Relaxed structures from a DFT study of an O vacancy near the interface of amorphous ZrO2 on amorphous SiO2

They can include metastable forms and reference structures, such as a clean host or a free molecule. Learned potentials proposed many of the starting structures, and made any amorphous part.

A periodic cell (O149Si35Zr40, charge -2), relaxed in r2SCAN:
224
Lattice="11 0 0 0 11 0 0 0 24.5741" pbc="T T T"
O 7.05 3.678 0.058
Zr 8.038 7.373 0.118
Si 8.017 2.365 0.187
Zr 3.266 10.789 0.299
O 0.769 8.674 0.473
O 7.073 1.234 0.919
Zr 4.315 7.594 0.953
O 9.333 2.781 1.061
Zr 10.529 4.689 1.156
O 6.241 8.028 1.222
O 1.55 0.295 1.343
Zr 10.786 10.293 1.27
O 8.684 5.814 1.407
O 9.024 8.729 1.4
Zr 7.274 10.097 1.515
O 3.976 0.883 1.912
O 3.435 9.302 1.905
O 9.106 0.156 2.06
Zr 2.309 2.213 2.084
O 0.538 6.011 2.191
O 4.279 3.346 2.474
O 3.421 6.697 2.527
Zr 5.71 1.938 2.756
O 0.293 1.841 3.019
O 7.421 3.017 2.966
O 0.211 9.2 3.012
O 5.827 10.793 2.958
Zr 9.287 1.958 3.159
Zr 7.882 5.019 3.192
O 1.925 3.848 3.317
O 9.798 4.172 3.254
Zr 1.622 7.604 3.318
O 7.525 9.145 3.327
Zr 9.379 8.385 3.505
O 5.93 5.474 3.626
Zr 3.664 10.477 3.588
Zr 3.898 5 3.693
O 2.586 1.133 3.981
Zr 0.466 5.101 4.258
O 8.176 0.627 4.404
O 8.324 6.684 4.353
O 10.879 7.179 4.495
O 2.734 8.859 4.59
O 5.425 1.718 4.712
O 2.285 6.102 4.799
Zr 6.684 10.143 4.901
Zr 1.087 2.063 5.044
O 9.932 2.323 5.265
O 4.686 10.24 5.299
O 3.909 3.902 5.418
O 9.205 9.148 5.426
O 7.593 4.402 5.466
O 6.168 8.227 5.513
O 0.28 0.199 5.675
Zr 6.556 6.245 5.662
O 4.545 6.324 5.718
O 1.312 3.86 5.872
Zr 9.195 0.387 6.15
O 10.178 5.29 6.101
Zr 4.145 8.388 6.22
Zr 9.837 7.293 6.302
Zr 4.462 2.203 6.422
Zr 9.029 3.676 6.618
O 2.434 1.592 6.721
Zr 2.726 5.209 6.651
O 7.284 10.685 6.788
O 8.025 6.72 7.142
O 0.476 8.094 7.236
Zr 0.903 10.141 7.215
O 8.396 1.853 7.293
O 2.822 9.704 7.442
O 3.196 7.038 7.624
O 4.882 0.57 7.666
O 5.936 2.886 7.717
O 9.885 10.376 7.85
O 5.106 8.765 8.016
O 3.433 3.675 8.059
O 1.235 5.53 8.14
O 0.051 3.014 8.173
Zr 6.785 0.981 8.341
O 5.781 5.748 8.301
Zr 1.872 2.251 8.603
O 8.808 4.231 8.606
O 1.029 0.379 8.812
Zr 1.664 7.429 8.921
Zr 7.771 6.02 9.069
Zr 3.984 10.371 9.082
Zr 5.093 4.002 9.37
Zr 10.831 4.631 9.357
O 9.778 6.513 9.393
Zr 4.884 7.378 9.441
O 3.384 1.327 9.688
O 8.437 1.083 9.791
O 3.17 8.532 9.812
O 0.409 8.921 9.799
O 6.062 10.454 9.754
Zr 10.168 10.757 9.834
O 6.934 7.612 9.944
O 3.729 5.815 10.087
O 5.981 2.205 10.216
O 6.891 4.616 10.356
O 1.404 3.56 10.461
O 1.048 6.263 10.642
Zr 7.995 2.897 10.705
O 9.061 9.274 10.819
O 9.843 3.746 11.056
Zr 10.393 7.638 11.069
Zr 7.045 9.371 11.127
O 10.884 0.93 11.231
O 4.018 3.672 11.213
O 5.106 8.321 11.479
O 3.878 10.596 11.473
Zr 4.232 1.686 11.574
Zr 2.588 5.087 11.612
Zr 0.255 2.635 12.053
O 8.931 6.612 12.098
Si 4.171 9.301 12.38
O 7.334 10.862 12.383
O 2.382 1.905 12.536
O 7.929 2.4 12.603
O 0.364 7.805 12.775
O 5.48 1.6 13.111
Si 7.039 1.192 13.233
O 1.004 4.363 13.202
O 3.475 5.927 13.22
O 7.238 8.196 13.191
O 2.904 8.693 13.189
Si 8.366 7.044 13.517
O 5.18 9.735 13.62
Si 1.843 1.439 14.013
O 0.309 1.895 13.952
O 1.979 10.868 14.204
Si 0.043 7.588 14.326
Si 6.149 8.675 14.342
O 7.684 5.851 14.371
O 9.631 4.152 14.491
O 9.438 7.787 14.496
Si 2.287 9.349 14.545
Si 0.229 4.569 14.638
Si 4.31 6.051 14.58
O 5.351 7.315 14.658
O 7.462 0.932 14.78
O 5.056 4.618 14.812
O 0.402 6.146 14.925
O 2.777 2.178 15.093
O 0.944 8.666 15.116
Si 8.385 4.761 15.346
O 7.036 9.396 15.499
O 3.37 9.283 15.745
Si 7.677 10.854 15.937
O 7.211 3.8 15.958
O 0.692 3.877 16.028
O 3.458 6.282 15.965
Si 5.593 3.904 16.166
O 9.232 10.899 16.432
O 4.941 2.444 16.469
Si 3.387 1.998 16.57
O 9.097 5.473 16.609
O 3.09 0.509 17.095
O 0.319 1.43 17.056
Si 3.37 9.937 17.216
O 6.885 0.28 17.276
Si 0.9 2.946 17.32
O 5.062 4.811 17.426
Si 4.192 6.194 17.413
Si 10.013 0.654 17.643
O 2.504 2.922 17.573
O 5.302 7.344 17.676
O 4.803 9.845 17.866
Si 8.926 5.729 18.181
O 2.394 9.088 18.179
O 9.158 1.813 18.426
Si 6.187 10.376 18.395
O 7.603 6.544 18.453
O 3.083 6.474 18.561
O 0.172 3.466 18.68
O 10.187 6.58 18.697
Si 6.425 7.519 18.828
O 7.009 9.031 18.78
O 10.369 10.57 18.793
O 8.727 4.34 18.969
Si 9.697 3.101 19.268
Si 2.601 7.881 19.252
O 5.966 0.273 19.698
O 1.199 7.628 19.935
Si 10.661 7.247 20.085
O 5.886 7.107 20.298
Si 9.895 10.221 20.311
O 3.641 8.369 20.406
O 9.857 8.612 20.438
O 8.415 10.784 20.624
Si 7.008 0.525 20.892
O 9.673 2.864 20.879
O 7.203 2.112 20.987
O 10.462 6.167 21.273
Si 4.708 7.551 21.328
O 10.929 10.928 21.333
Si 8.355 2.862 21.837
O 3.925 6.279 21.938
O 7.8 4.331 22.197
O 6.315 10.991 22.232
O 5.399 8.521 22.439
O 1.05 7.516 22.743
Si 0.434 0.357 22.814
O 1.007 1.877 22.825
Si 10.688 6.573 22.838
O 5.191 4.216 22.872
O 2.573 4.115 23.007
Si 3.853 5.121 23.107
O 1.718 10.285 23.132
O 8.542 2.047 23.235
Si 6.108 9.757 23.229
O 9.447 7.454 23.329
Si 6.678 4.624 23.351
O 6.757 6.164 23.737
Si 1.607 8.673 23.697
O 10.82 5.319 23.842
Si 1.827 2.9 23.88
O 10.396 0.017 23.973
O 7.491 9.369 23.973
O 3.183 8.604 24.054
O 3.023 1.886 24.45
O 3.933 5.901 24.514
O 5.229 10.293 24.486

A periodic cell (O149Si35Zr40, charge -1, net moment 1 μB), relaxed in r2SCAN:
224
Lattice="11 0 0 0 11 0 0 0 24.5741" pbc="T T T"
O 7.215 3.861 0.136
Si 8.082 2.471 0.228
Zr 8.046 7.469 0.154
Zr 3.329 10.795 0.252
O 0.876 8.76 0.678
O 7.04 1.383 0.903
Zr 4.352 7.617 0.92
O 9.417 2.8 1.106
Zr 0.096 4.374 1.239
O 6.232 8.133 1.186
O 9.066 8.931 1.301
O 1.686 0.286 1.351
Zr 7.26 10.194 1.442
Zr 10.801 10.501 1.467
O 4.068 0.924 1.875
O 8.557 6.417 1.907
O 3.485 9.323 1.919
O 8.969 0.258 2.033
Zr 2.345 2.208 1.987
O 0.664 6.029 2.328
O 4.215 3.446 2.548
O 3.458 6.757 2.519
Zr 5.693 2.016 2.748
O 0.14 1.388 3.012
O 7.391 3.106 2.999
O 0.092 9.171 3.044
O 5.889 10.834 2.972
Zr 9.224 1.965 3.167
O 1.405 3.622 3.158
O 9.812 4.214 3.231
Zr 1.595 7.728 3.196
Zr 9.259 8.136 3.249
O 7.522 9.085 3.232
Zr 7.89 5.087 3.299
Zr 3.756 10.522 3.537
Zr 3.983 5.138 3.718
O 5.955 5.547 3.739
O 2.628 1.154 3.95
O 8.135 0.631 4.413
Zr 0.339 5.094 4.372
O 10.884 7.177 4.462
O 2.713 8.848 4.526
O 8.317 6.668 4.561
O 5.361 1.743 4.681
O 2.179 6.034 4.656
Zr 1.086 1.976 4.948
Zr 6.755 10.022 4.864
O 9.953 2.353 5.231
O 4.741 10.181 5.25
O 9.103 9.116 5.305
O 3.833 3.879 5.366
O 6.139 8.13 5.531
O 0.258 0.166 5.639
O 7.6 4.395 5.565
O 4.44 6.281 5.676
O 1.245 3.866 5.759
Zr 6.513 6.178 5.873
Zr 9.181 0.362 6.112
O 10.157 5.345 6.119
Zr 9.737 7.403 6.243
Zr 4.116 8.385 6.186
Zr 4.414 2.178 6.383
Zr 2.733 5.168 6.638
O 2.367 1.587 6.675
Zr 9.084 3.644 6.666
O 7.285 10.638 6.767
O 8.038 6.8 7.222
O 0.447 8.083 7.187
Zr 0.889 10.12 7.181
O 8.382 1.831 7.255
O 2.81 9.686 7.406
O 4.851 0.533 7.621
O 3.165 7.01 7.574
O 5.891 2.852 7.675
O 9.861 10.312 7.799
O 3.393 3.662 7.998
O 5.085 8.727 7.982
O 0.032 3.031 8.109
O 1.227 5.502 8.096
O 5.822 5.731 8.162
Zr 6.757 0.942 8.293
Zr 1.833 2.215 8.595
O 8.797 4.203 8.631
O 0.977 0.37 8.768
Zr 1.627 7.408 8.865
Zr 7.794 6.018 9.101
Zr 3.982 10.338 9.061
Zr 5.091 3.961 9.335
Zr 10.837 4.613 9.366
O 9.79 6.475 9.426
Zr 4.865 7.348 9.417
O 3.365 1.297 9.648
O 8.42 1.057 9.741
O 6.042 10.426 9.72
O 3.153 8.486 9.766
O 0.397 8.899 9.766
Zr 10.129 10.72 9.797
O 6.9 7.576 9.943
O 3.772 5.747 10.032
O 5.971 2.179 10.17
O 6.846 4.6 10.316
O 1.394 3.516 10.421
O 1.073 6.237 10.61
Zr 7.988 2.873 10.657
O 9.045 9.229 10.789
O 9.843 3.705 11.035
Zr 10.417 7.627 11.083
Zr 7.03 9.345 11.119
O 10.867 0.895 11.179
O 4.004 3.624 11.17
O 5.083 8.297 11.448
O 3.851 10.561 11.445
Zr 4.223 1.647 11.555
Zr 2.595 5.048 11.587
Zr 0.245 2.582 12.045
O 8.964 6.594 12.116
O 7.353 10.86 12.32
Si 4.169 9.28 12.37
O 2.379 1.875 12.52
O 7.933 2.389 12.554
O 0.408 7.808 12.767
O 5.493 1.573 13.069
Si 7.057 1.176 13.195
O 0.986 4.327 13.169
O 3.474 5.891 13.178
O 7.259 8.188 13.166
O 2.94 8.665 13.225
Si 8.398 7.053 13.531
O 5.213 9.733 13.569
O 0.306 1.834 13.927
Si 1.853 1.413 14.008
O 2.028 10.848 14.211
Si 0.082 7.587 14.321
Si 6.159 8.661 14.313
O 7.713 5.898 14.429
O 9.613 4.159 14.482
Si 4.305 6.043 14.546
O 9.48 7.82 14.479
Si 0.217 4.552 14.613
O 5.34 7.31 14.594
Si 2.337 9.334 14.584
O 7.511 0.897 14.727
O 5.061 4.62 14.794
O 0.414 6.127 14.893
O 2.768 2.185 15.078
O 0.99 8.642 15.131
Si 8.401 4.777 15.383
O 7.039 9.371 15.474
O 3.415 9.287 15.794
O 3.446 6.298 15.921
Si 7.645 10.842 15.922
O 0.671 3.832 15.988
O 7.207 3.828 15.976
Si 5.585 3.932 16.169
O 4.912 2.483 16.476
O 9.16 10.874 16.526
Si 3.364 2.016 16.568
O 9.154 5.441 16.653
O 3.079 0.52 17.077
O 0.264 1.41 17.092
O 6.729 0.298 17.164
Si 0.851 2.933 17.309
Si 3.342 9.952 17.267
O 5.051 4.86 17.409
Si 4.177 6.239 17.376
O 2.455 2.918 17.567
O 5.281 7.402 17.618
Si 9.974 0.63 17.717
O 4.712 9.877 18.05
Si 8.902 5.726 18.218
O 2.322 9.1 18.188
O 7.581 6.581 18.363
Si 6.154 10.428 18.378
O 9.117 1.792 18.495
O 3.068 6.51 18.524
O 0.106 3.497 18.64
O 7.017 9.089 18.698
O 10.134 6.546 18.839
Si 6.423 7.577 18.756
O 10.355 10.555 18.873
O 8.649 4.334 18.993
Si 9.656 3.115 19.282
Si 2.571 7.891 19.256
O 6.049 0.376 19.653
O 1.198 7.6 19.984
O 5.905 7.185 20.241
Si 10.669 7.211 20.205
O 3.618 8.367 20.407
Si 9.894 10.2 20.397
O 9.88 8.589 20.567
O 8.411 10.76 20.698
Si 7.033 0.569 20.898
O 9.701 2.917 20.898
O 7.247 2.15 21.035
Si 4.725 7.57 21.291
O 10.565 6.12 21.403
O 10.898 10.931 21.436
Si 8.392 2.923 21.867
O 4.012 6.257 21.904
O 6.262 0.022 22.192
O 7.842 4.4 22.214
O 5.388 8.541 22.424
Si 0.433 0.373 22.9
O 1.022 1.894 22.857
O 1.109 7.465 22.944
O 2.646 4.106 22.957
O 5.269 4.227 22.958
Si 10.81 6.444 22.984
Si 3.915 5.129 23.095
Si 6.122 9.776 23.182
O 1.701 10.281 23.199
O 8.583 2.13 23.276
Si 6.751 4.709 23.389
O 9.548 7.257 23.514
Si 1.916 2.907 23.846
O 6.774 6.254 23.76
Si 1.609 8.694 23.838
O 7.527 9.392 23.889
O 10.993 5.165 23.973
O 10.442 0.077 24.112
O 3.22 8.658 24.073
O 3.09 1.875 24.395
O 3.929 5.93 24.493
O 5.309 10.335 24.484

A periodic cell (O149Si35Zr40, charge +1, net moment 1 μB), relaxed in r2SCAN:
224
Lattice="11 0 0 0 11 0 0 0 24.5741" pbc="T T T"
O 7.317 3.987 0.01
Si 8.051 2.512 0.156
Zr 8.078 7.41 0.161
Zr 3.251 10.485 0.384
O 1.323 3.416 0.561
O 1.012 8.899 0.607
O 6.973 1.441 0.791
O 1.63 0.544 0.931
Zr 4.38 7.441 0.935
O 9.341 2.868 1.101
O 6.305 7.862 1.147
O 9.137 8.878 1.216
Zr 10.234 4.908 1.309
Zr 7.289 10.208 1.38
Zr 10.817 10.553 1.376
O 3.94 1 1.653
O 8.949 0.281 1.888
O 8.653 6.321 1.909
O 3.469 9.292 1.973
Zr 2.161 2.228 2.074
O 0.546 5.992 2.366
O 4.095 3.426 2.502
O 3.385 6.691 2.497
Zr 5.617 2.018 2.629
O 0.147 1.358 2.805
O 5.862 10.835 2.842
O 7.344 3.027 2.994
O 0.136 9.174 2.964
Zr 9.246 1.954 3.144
O 7.549 9.096 3.128
Zr 1.618 7.719 3.301
Zr 9.305 8.15 3.263
O 9.81 4.149 3.353
Zr 7.835 5.009 3.408
O 1.503 3.487 3.512
Zr 3.816 10.559 3.616
O 5.901 5.498 3.725
Zr 3.941 5.078 3.764
O 2.493 1.004 3.871
O 8.193 0.599 4.349
Zr 0.352 5.065 4.441
O 5.142 1.641 4.529
O 8.336 6.684 4.546
O 10.904 7.202 4.486
O 2.761 8.862 4.531
O 2.183 6.033 4.68
Zr 6.813 9.975 4.84
Zr 1.153 2.008 5.077
O 10.026 2.309 5.219
O 9.089 9.121 5.238
O 4.81 10.157 5.268
O 3.831 3.849 5.393
O 6.169 8.1 5.499
O 0.299 0.127 5.639
O 7.633 4.387 5.557
O 4.455 6.262 5.714
O 1.234 3.907 5.93
Zr 6.522 6.164 5.926
Zr 9.224 0.337 6.087
O 10.152 5.369 6.141
Zr 4.149 8.363 6.232
Zr 9.731 7.405 6.265
Zr 4.455 2.156 6.397
O 2.42 1.59 6.676
Zr 9.135 3.612 6.702
Zr 2.753 5.147 6.721
O 7.296 10.639 6.707
O 8.41 1.807 7.22
O 8.036 6.822 7.241
O 0.456 8.048 7.185
Zr 0.902 10.081 7.199
O 2.839 9.698 7.404
O 4.878 0.523 7.621
O 5.935 2.837 7.641
O 3.146 7.02 7.578
O 9.849 10.269 7.767
O 3.428 3.623 8.019
O 5.116 8.691 7.989
O 0.01 3.017 8.116
O 1.256 5.476 8.165
O 5.846 5.714 8.161
Zr 6.783 0.929 8.296
Zr 1.83 2.215 8.648
O 8.795 4.201 8.615
O 0.947 0.389 8.733
Zr 1.63 7.394 8.906
Zr 7.809 6.016 9.129
Zr 4.011 10.321 9.08
Zr 5.117 3.947 9.351
Zr 10.826 4.599 9.395
O 9.801 6.461 9.438
Zr 4.875 7.329 9.46
O 3.352 1.253 9.646
O 8.43 1.06 9.726
O 0.404 8.903 9.737
O 6.064 10.41 9.717
O 3.167 8.479 9.767
Zr 10.119 10.72 9.783
O 3.784 5.725 10.022
O 6.907 7.56 9.969
O 5.981 2.16 10.142
O 6.864 4.588 10.332
O 1.391 3.483 10.413
Zr 7.98 2.852 10.698
O 1.081 6.243 10.659
O 9.041 9.229 10.773
O 9.838 3.678 11.041
O 4.008 3.597 11.148
Zr 10.424 7.648 11.103
O 10.875 0.878 11.161
Zr 7.036 9.336 11.152
O 3.86 10.535 11.449
O 5.084 8.278 11.456
Zr 4.205 1.622 11.57
Zr 2.595 5.02 11.603
Zr 0.24 2.549 12.07
O 9.003 6.601 12.144
O 7.365 10.866 12.323
Si 4.172 9.258 12.388
O 2.374 1.861 12.52
O 7.923 2.382 12.589
O 0.38 7.956 12.773
O 5.481 1.562 13.059
O 1.003 4.315 13.134
Si 7.041 1.163 13.219
O 3.502 5.864 13.151
O 7.264 8.175 13.172
O 2.961 8.631 13.257
Si 8.418 7.059 13.557
O 5.232 9.719 13.568
O 0.32 1.805 13.937
Si 1.87 1.389 14.022
O 2.071 10.827 14.201
Si 0.077 7.65 14.323
Si 6.161 8.638 14.326
O 7.742 5.896 14.448
O 9.641 4.151 14.476
Si 4.316 6.014 14.534
O 9.475 7.853 14.508
Si 0.237 4.581 14.579
O 5.343 7.287 14.596
Si 2.365 9.319 14.614
O 7.45 0.881 14.755
O 5.078 4.597 14.782
O 0.42 6.161 14.798
O 2.796 2.161 15.077
O 1.006 8.653 15.17
Si 8.428 4.763 15.39
O 7.037 9.344 15.49
O 3.438 9.273 15.827
O 0.752 3.896 15.944
O 3.415 6.261 15.88
Si 7.631 10.818 15.939
O 7.224 3.83 15.989
Si 5.597 3.916 16.166
O 4.942 2.457 16.473
O 9.167 10.886 16.483
Si 3.392 1.992 16.569
O 9.207 5.406 16.661
O 0.277 1.471 16.993
O 3.074 0.503 17.091
O 6.739 0.24 17.211
Si 0.896 2.975 17.253
Si 4.117 6.202 17.347
Si 3.33 9.934 17.303
O 5.026 4.847 17.39
O 2.49 2.922 17.549
Si 9.987 0.702 17.624
O 5.174 7.406 17.615
O 4.675 9.881 18.135
Si 8.868 5.76 18.194
O 7.463 6.49 18.228
O 2.285 9.062 18.194
O 9.115 1.878 18.365
Si 6.147 10.379 18.421
O 2.986 6.446 18.486
O 0.148 3.535 18.586
Si 6.36 7.515 18.711
O 6.984 9.017 18.723
O 9.988 6.737 18.811
O 10.401 10.683 18.822
O 8.722 4.405 19.058
Si 9.699 3.141 19.21
Si 2.514 7.825 19.231
O 6.077 0.32 19.707
O 1.158 7.5 20.008
O 5.871 7.084 20.202
Si 10.58 7.342 20.172
O 3.569 8.284 20.385
Si 9.984 10.369 20.355
O 9.954 8.771 20.58
O 8.507 10.895 20.714
O 9.776 2.805 20.811
Si 7.071 0.589 20.92
O 7.244 2.178 21.048
Si 4.712 7.528 21.241
O 0.049 0.078 21.354
O 10.256 6.325 21.405
Si 8.489 2.877 21.796
O 4.001 6.252 21.948
O 8.077 4.405 22.098
O 6.362 0.022 22.25
O 5.38 8.549 22.326
O 5.482 4.259 22.741
Si 0.569 0.357 22.855
O 1.21 1.882 22.941
Si 10.892 6.099 22.859
O 2.914 3.958 23.01
O 0.402 4.557 23.005
Si 4.109 5.06 23.05
O 1.03 7.287 23.009
Si 6.115 9.726 23.143
O 1.788 10.155 23.076
O 8.648 2.138 23.247
Si 6.944 4.781 23.187
O 7.004 6.355 23.434
Si 1.466 3.41 23.505
Si 1.631 8.581 23.744
O 7.513 9.29 23.879
O 10.495 0.014 23.987
O 9.855 6.253 24.115
O 3.227 8.412 24.066
O 4.21 5.758 24.51
O 5.266 10.213 24.459

A periodic cell (O149Si35Zr40, charge +1, net moment 1 μB), relaxed in r2SCAN:
224
Lattice="11 0 0 0 11 0 0 0 24.5741" pbc="T T T"
O 7.098 3.71 0.088
Zr 7.998 7.445 0.054
Si 8.072 2.402 0.205
Zr 3.245 10.732 0.362
O 0.844 8.667 0.49
Zr 4.334 7.555 0.942
O 7.126 1.274 0.959
O 9.383 2.857 1.097
Zr 10.377 4.869 1.237
O 6.231 8.065 1.217
Zr 10.777 10.282 1.193
O 1.508 0.346 1.343
O 9.052 8.756 1.371
O 8.631 5.893 1.489
Zr 7.3 10.134 1.516
O 3.978 0.864 1.938
O 9.159 0.196 2.039
O 3.362 9.295 1.971
Zr 2.311 2.208 2.17
O 0.439 6.142 2.325
O 4.276 3.314 2.512
O 3.403 6.734 2.521
Zr 5.736 1.94 2.774
O 7.448 3.016 3.043
O 1.877 4.017 3.009
O 0.211 9.199 2.979
O 5.854 10.774 2.969
O 0.336 1.887 3.139
Zr 9.304 1.954 3.183
O 9.796 4.21 3.274
Zr 7.78 5.035 3.313
Zr 1.674 7.764 3.291
O 7.558 9.111 3.292
Zr 9.377 8.302 3.446
Zr 3.808 4.995 3.649
Zr 3.734 10.522 3.615
O 5.878 5.479 3.687
O 2.603 1.172 4.022
Zr 0.348 5.123 4.339
O 8.192 0.594 4.398
O 8.382 6.667 4.373
O 10.944 7.231 4.55
O 2.712 8.885 4.594
O 5.361 1.692 4.695
O 2.163 6.086 4.68
Zr 6.73 10.045 4.912
Zr 1.059 1.92 5.172
O 9.938 2.308 5.296
O 4.731 10.194 5.305
O 3.861 3.9 5.379
O 9.174 9.113 5.367
O 7.597 4.431 5.5
O 6.15 8.134 5.534
O 1.26 3.871 5.677
O 4.411 6.321 5.705
O 0.254 0.111 5.759
Zr 6.442 6.174 5.858
O 10.169 5.328 6.092
Zr 9.162 0.363 6.179
Zr 9.79 7.337 6.333
Zr 4.115 8.399 6.265
Zr 4.432 2.197 6.429
Zr 9.045 3.651 6.678
Zr 2.746 5.194 6.665
O 2.405 1.613 6.756
O 7.268 10.66 6.777
O 8.018 6.763 7.164
O 0.454 8.045 7.248
O 8.348 1.853 7.28
Zr 0.833 10.077 7.36
O 2.783 9.713 7.462
O 3.177 7.018 7.623
O 4.859 0.561 7.652
O 5.897 2.892 7.684
O 9.793 10.332 7.88
O 3.398 3.693 8.012
O 5.088 8.758 8.012
O 0.036 3.059 8.058
O 1.234 5.5 8.088
O 5.813 5.759 8.158
Zr 6.741 0.984 8.355
O 8.786 4.232 8.616
Zr 1.826 2.247 8.684
O 0.918 0.437 8.852
Zr 1.649 7.388 8.937
Zr 7.785 6.057 9.094
Zr 3.993 10.355 9.11
O 9.802 6.517 9.344
Zr 5.077 3.996 9.364
Zr 10.82 4.626 9.353
Zr 4.865 7.36 9.453
O 3.369 1.312 9.666
O 0.408 8.929 9.735
O 6.05 10.459 9.749
O 8.417 1.127 9.779
O 3.16 8.504 9.8
O 6.91 7.625 9.919
Zr 10.075 10.793 9.882
O 3.751 5.776 10.056
O 5.965 2.22 10.172
O 6.833 4.656 10.321
O 1.363 3.518 10.424
O 1.047 6.226 10.617
Zr 7.962 2.933 10.71
O 9.041 9.26 10.821
O 9.825 3.751 11.034
Zr 10.397 7.653 11.062
O 3.985 3.647 11.185
Zr 7.021 9.363 11.167
O 10.827 0.92 11.279
O 5.084 8.304 11.45
O 3.854 10.572 11.447
Zr 4.183 1.665 11.596
Zr 2.584 5.063 11.646
O 8.918 6.612 12.023
Zr 0.205 2.629 12.101
O 7.366 10.905 12.321
Si 4.16 9.283 12.374
O 2.343 1.897 12.526
O 7.91 2.441 12.594
O 0.386 7.775 12.743
O 5.476 1.592 13.068
Si 7.042 1.206 13.213
O 1.022 4.352 13.187
O 3.48 5.91 13.204
O 7.251 8.191 13.153
O 2.918 8.674 13.205
Si 8.373 7.021 13.469
O 5.22 9.734 13.557
Si 1.837 1.424 14.026
O 0.298 1.881 13.971
O 2.002 10.855 14.181
O 7.69 5.827 14.309
Si 0.063 7.576 14.306
Si 6.164 8.667 14.32
O 9.454 7.755 14.436
O 9.655 4.167 14.465
Si 0.25 4.568 14.646
Si 4.324 6.043 14.575
O 5.357 7.313 14.602
Si 2.303 9.342 14.564
O 7.464 0.927 14.742
O 5.067 4.611 14.789
O 0.447 6.143 14.91
O 2.785 2.169 15.079
O 0.941 8.669 15.094
Si 8.39 4.76 15.319
O 7.048 9.391 15.464
O 3.387 9.277 15.761
O 7.227 3.784 15.915
Si 7.664 10.858 15.915
O 0.697 3.857 16.023
O 3.494 6.293 15.964
Si 5.612 3.896 16.146
O 4.956 2.439 16.438
O 9.208 10.905 16.421
Si 3.409 1.991 16.56
O 9.069 5.496 16.586
O 3.13 0.501 17.083
O 0.326 1.403 17.05
O 6.814 0.293 17.211
Si 3.376 9.928 17.24
Si 0.914 2.919 17.315
O 5.096 4.803 17.409
Si 4.258 6.206 17.402
Si 10.021 0.619 17.635
O 2.517 2.907 17.559
O 5.411 7.324 17.618
O 4.784 9.806 17.953
Si 8.952 5.69 18.176
O 2.37 9.091 18.188
Si 6.195 10.382 18.37
O 9.185 1.75 18.474
O 3.177 6.516 18.57
O 7.689 6.555 18.554
O 0.192 3.436 18.675
O 10.262 6.465 18.7
O 7.079 9.062 18.703
O 10.36 10.485 18.746
Si 6.496 7.551 18.797
O 8.732 4.281 18.927
Si 9.722 3.068 19.265
Si 2.617 7.892 19.259
O 6.035 0.279 19.683
O 1.233 7.568 19.96
Si 10.697 7.17 20.075
O 5.912 7.213 20.273
Si 9.906 10.132 20.261
O 3.62 8.41 20.443
O 9.863 8.525 20.415
O 8.462 10.735 20.67
Si 7.067 0.519 20.88
O 9.734 2.877 20.892
O 7.278 2.103 21.003
O 10.499 6.115 21.304
Si 4.736 7.61 21.304
O 10.998 10.811 21.263
Si 8.419 2.864 21.845
O 4.005 6.306 21.933
O 6.334 0.031 22.226
O 7.857 4.334 22.219
O 5.408 8.551 22.466
Si 0.5 0.266 22.713
O 1.138 1.782 22.66
O 1.112 7.434 22.789
O 2.639 4.114 22.897
O 5.239 4.202 22.878
Si 10.731 6.521 22.854
Si 3.928 5.142 23.065
O 1.776 10.226 23.12
Si 6.089 9.815 23.22
O 8.608 2.074 23.269
Si 6.726 4.618 23.352
O 9.506 7.411 23.385
Si 1.977 2.812 23.607
O 6.771 6.165 23.747
Si 1.66 8.623 23.694
O 10.465 0.018 23.902
O 10.848 5.288 23.915
O 7.478 9.421 23.987
O 3.231 8.586 24.093
O 2.999 1.946 24.517
O 3.937 5.866 24.51
O 5.209 10.363 24.482
